{"compound": "magnesium substituted on the Al sublattice at the symmetric (112)[11̄0] tilt grain boundary in θ-CuAl₂", "system": "GB solute coverage = 1.21 atoms nm⁻²", "method": "PBEsol", "remark": "not checked against measurements; may include another fault beside the boundary; a lower structure may exist", "E_seg at the most stable site vs. the same site type in bulk CuAl₂ (negative if bound) [eV]": -0.38}